Calculated properties

aqueous-phase reaction of H3PO4, aided by H3O⁺, with the silicon nitride model compound Si(NH2)(OH)2-NHSiH3 to break the Si–N bond, extra explicit H2O: 3, etchant: 1 mol/L, preassociated, mechanism: associative by B3LYP-D4/C-PCM (remark: this method missed its lab check; probably overstates the barrier, as another protonated group would leave first; ωB97M-V's Si-N barriers are far below those from measured etch rates) -> ΔG at 25 °C from the lower to the upper of the two points defining the ωB97M-V barrier 13.3 kJ/mol
amorphous In-Ga-Zn oxide (In:Ga:Zn = 2:1:3), Zn atom (bonded to 4 O; 3.09 Å from the defect) at two interstitial H from a split H2 (charge 0; as one H on metal and a hydroxyl; the metals nearest to either H are Zn at 1.7 Å, Zn at 1.8 Å, Zn at 2.2 Å, In at 2.6 Å and In at 2.8 Å) by HSE06 on r²SCAN geometries (remark: such values missed their lab check; a learned potential made the glass) -> electric quadrupole interaction constant C_Q(⁶⁷Zn) -20.3 MHz
near-interface C dangling bond with three Si neighbours in SiO2 on the polar 4H-SiC surfaces, 0.8 Å into the 4H-SiC from interface 2, the C face, (000-1), of 4H-SiC against SiO2, total charge 0, reaction: C-H + HCl → C-Cl + H2 by RPBE (remark: one path at one site in one model; an end point may not be fully relaxed; the products have a lower arrangement; not checked against measurements) -> reverse barrier 1.43 eV
a-In-Zn-O (cation ratio In:Zn = 2:1), O atom (bonded to 3 In and 1 Zn; 3.55 Å from the defect) at interstitial H (charge -1; as H on metal; nearest metals In at 1.9 Å, In at 2.0 Å, Zn at 2.9 Å, In at 3.1 Å and In at 3.1 Å) by HSE06 on r²SCAN geometries (remark: such values missed their lab check; a learned potential made the glass; usually not the lowest form at this charge) -> oxygen-17 quadrupolar coupling C_Q -2.01 MHz
reaction Cu(acac)* → Cu* + acac* on Al/Cu-terminated θ-CuAl2(101), acac: acetylacetonate by harmonic transition-state theory on RPBE//rev-vdW-DF2 (remark: the surface itself rearranges; no saddle, as the path falls straight to the products) -> log10(k_f/s⁻¹) at 200 °C 12.7, log10(k_f/s⁻¹) at 300 °C 12.6, log10(k_f/s⁻¹) at 400 °C 12.6, log10 of the reverse rate constant in s⁻¹ at 300 °C, per site at unit coverages 10.4
4H-SiC (P63mc), Mg on Si's site next to vanadium (V, which isn't a vacancy) on Si's site, in its lowest form at each charge by HSE (remark: not checked against measurements) -> relaxation volume in charge state 0 9.3 Å³, rate of change of formation energy with (001) in-plane biaxial tensile strain at charge 0 -251 meV/%, minimum ∂E_form/∂ε over orientations, uniaxial tension along [100] with lateral relaxation, charge state 0 -153 meV/%, strain derivative of the defect formation energy for uniaxial stress along [100] (tensile strain positive), charge state 0, maximum over defect orientations -72 meV/%
gas-phase reaction Hf(CH3)2Cp2 + SiH3OSiOSiH3 → Hf(Si(CH3)(OSiH3)2)(CH3)Cp2, second reactant: a molecular model of a twofold Si, which is a silylene; surface modeled: silica by PBE0-D3(BJ)//ωB97X-D3(BJ) (remark: not checked against measurements) -> enthalpy of the singlet transition state relative to the separated reactants at 298 K -23.4 kJ/mol
decomposition of Ni(CO)4* to Ni(CO)3* + CO* on C2H5-covered Al/Ni-terminated NiAl(110) at 4.3 C2H5/nm², 0.94 nm² of surface per periodic cell by rev-vdW-DF2 (remark: this method missed its lab check on clean surfaces' barriers; the layer rearranges into a higher form than its reference, and a lower one may exist; any barrier to entering the layer is left out) -> E_TS − E(gas-phase reactant) -0.98 eV
Si4O5N2 glass, one NH3 molecule, at one cell's bottleneck, in a ring of 8 Si, 3 N and 5 O atoms, centred 2.03 Å from the nearest atom of the undisturbed glass, closest contact H to O 1.94 Å, at the transition state by r²SCAN+rVV10 (remark: a learned potential made the glass; a lower path may be missing) -> guest harm. vib. freq. (highest, glass fixed) 3760 cm^-1, 2nd highest harmonic frequency from the guest-only partial Hessian 3680 cm^-1, 3rd highest harmonic frequency of the guest (host atoms fixed) 3500 cm^-1, 4th highest harmonic frequency of the guest (host atoms fixed) 1610 cm^-1, 5th highest harmonic frequency of the guest (host atoms fixed) 1530 cm^-1, 6th highest harmonic frequency of the guest (host atoms fixed) 820 cm^-1
amorphous multicomponent oxide with In, Ga and Zn cations in a mole ratio of 10:1:1, In atom (bonded to 5 O at 2.06 to 2.19 Å), undefected host, quenched structure no. 7 by LAK on r²SCAN geometries (remark: such values missed their lab check, which had only other elements; a learned potential made the glass) -> nuclear quadrupole interaction constant C_Q(¹¹⁵In) 175 MHz
reactant complex of the gas-phase ligand exchange PtH2(MeCp)(CH3) + BH3 → PtH3(MeCp) + BH2CH3, total electron spin 0 by ωB97X-D3(BJ) -> B–C separation for the bond created by the reaction 3.16 Å, Mayer bond order of the B–C bond formed in the reaction 0.00
Al3Zr (I4/mmm), suspended (110)-oriented film, 0.71 nm in thickness,, D023 structure, 5 atomic layers, both faces Al-terminated, 300 K, current along [1-10], by projection on atomic spheres by r²SCAN -> layer-resolved ballistic conductance fraction (layer 1 from the top, Al plane) 9.2 %, fraction of the ballistic conductance carried by layer 2 from the top (Al/Zr) 37.6 %, layer-resolved ballistic conductance fraction (layer 3 from the top, Al plane) 6.4 %
alpha-Al2O3, V_O–C_Al, total spin moment of 0 μB in the +3 charge state and 1 μB in the +2 charge state, with a metastable structure in the +3 charge state by r²SCAN (remark: one charge is never the lowest (negative U); this method missed its lab check) -> (+3/+2) thermodynamic transition level above the valence band edge 2.35 eV, (+3/+2) thermodynamic transition level below the conduction band edge 4.80 eV
O2Ti (P42/mnm), rutile-type lattice, shear plane (001), shear direction [010], with relaxation of all other stresses by r²SCAN (remark: past the first instability in r2SCAN) -> shortest Ti–O bond length at peak stress among bonds present in the unstrained crystal 1.88 Å, longest Ti-O distance at maximum stress among pairs that are neighbours in the undeformed lattice 2.09 Å
6-atom Sn nucleus on a Pt(111) substrate, energetically preferred 3D or upright adsorption geometry by r²SCAN+rVV10 (remark: the program warned about an electronic state) -> min. d(Sn–Sn), intracluster 2.94 Å, shortest distance to a surface Pt atom 2.55 Å, q_B(cluster) 3.29 e, μ_spin(cluster), Hirshfeld 0.0 Bohr magnetons, E_adh (vs. isolated cluster at its as-adsorbed geometry, positive if bound) 17.86 eV
bare tungsten (110) substrate, band of the twist of CH2 bonded to C and S (mixed with the rock of CH3 bonded to C; one mode per cell) at the reacting site after the step EtSH → SEt* + H* (EtSH dissociates at a bond to H), cell covering 1.1 square nanometres by r²SCAN+rVV10 (remark: the product may have lower forms) -> contribution of the assigned motion to the band 51 %
polar orthorhombic (Pca21) HfO2 with La on 6.25% of the cation sites and compensating vacancies on 1.56% of the O sites, (111) film at +3% biaxial strain, one quasi-random Hf30La2O63 cell, single domain, axis 1 the long one and 3 along the polarization as counted from fluorite by r²SCAN+rVV10 (remark: not checked against measurements) -> piezoelectric coefficient e33 -2.44 C m⁻², piezoelectric coefficient e31 -4.88 C m⁻², piezoelectric coefficient e32 -3.13 C m⁻², piezoelectric coefficient e15 -0.71 C m⁻², piezoelectric coefficient e24 0.58 C m⁻²
the aqueous cleavage of the Si-O bond of Si(OSiH3)F2-OSiH3 (a cluster model of SiO2) by acid hydrolysis with H3O⁺, 1 further explicit water, etchant at 1 mol/L, associative path by LC-ωPBE-D3(BJ)/SMD//B3LYP-D4 (remark: this method missed its lab check; with so few waters the separated reactants lie too high, so the etchant seems too reactive) -> free energy of the adduct INT4 relative to the isolated reactants at 25 °C 88.0 kJ/mol, relative free energy ΔG of the adduct IM5 at 25 °C (separated reactants taken as zero) 87.1 kJ/mol, ΔG_TS4 relative to the sum of the isolated reactants (Si-O scission, T = 25 °C) 90.4 kJ/mol, Gibbs free energy of the product complex relative to the separated reactants at 25 °C 61.6 kJ/mol
third TS of the aqueous Si(OH)2F-OSiH3 + HF reaction (Si-O bond-breaking pathway, cluster model of SiO2), 4 further explicit waters, etchant at 1 mol/L, associative path; at this point: Si-O breaks by ωB97M-V/SMD//B3LYP-D4 -> Wiberg bond index (WBI) for the Si-O bond to the departing group 0.24, intrinsic atomic orbital partial charge on the central silicon atom 2.00 e, q_IAO(leaving O) -0.87 e
MFM capacitor at V = 0 (film: Pca21 Hf0.5Zr0.5O2 (001), both electrodes: VN (111) with N termination), 8 cation layers, ordered alloy, rock-salt VN strained to match the film, abrupt interfaces, single domain, polarization referenced to cubic fluorite by r²SCAN+rVV10 (remark: not checked against measurements; an electrode reconstructed; sensitive to spin) -> electric field across the film thickness (negative when opposing the polarisation) 8.7 MV/cm
a-In-Zn-O (cation ratio In:Zn = 5:1), In atom (neighbours O at 2.10, 2.11, 2.20 and 2.21 Å; H at 1.83 Å; nearest metal Zn at 3.18 Å; 1.83 Å from the defect) at two interstitial H from a split H2 (charge 0; as one H on metal and a hydroxyl; the metals nearest to either H are In at 1.8 Å, Zn at 2.3 Å, Zn at 2.4 Å, In at 2.8 Å and In at 2.8 Å) by r²SCAN ΔSCF (remark: not checked against measurements; a learned potential made the glass) -> In 3d BE shift vs. mean In BE of the defect-free film -0.38 eV
GaP(110) (clean surface), reaction GaCl3(g) → GaCl2* + Cl* (dissociative adsorption; GaCl2 goes to the P atom and Cl to the Ga atom) at two bonded surface atoms (bare Ga and bare P), calculated in a cell of 1.25 square nanometers by r²SCAN+rVV10 -> final length of the Ga-P bond formed in the reaction 2.24 Å, final length of the Cl-Ga bond formed in the reaction 2.18 Å
amorphous In-Ga-Zn oxide (In:Ga:Zn = 2:1:1), In atom (bonded to 6 O; 3.67 Å from the defect) at an O vacancy (charge 0; the missing O was bonded to 1 In and 2 Ga; nearest metals In at 1.6 Å, Ga at 1.7 Å, Ga at 2.2 Å, Zn at 3.4 Å and Zn at 3.5 Å) by r²SCAN (remark: such values missed their lab check, which had only other elements; a learned potential made the glass) -> nuclear quadrupole interaction constant C_Q(¹¹⁵In) 115 MHz, quadrupolar asymmetry 0.88
Zn-doped Si (Fd-3m, 3.12 at.% substitutional Zn, 1.5×10²¹ cm⁻³), neutral dopants in a periodic supercell, undoped r2SCAN lattice parameters, without SOC by LAK on r²SCAN geometries (remark: not checked against measurements) -> ε_v − ε_F for the undoped host with a jellium background at matched hole concentration 0.589 eV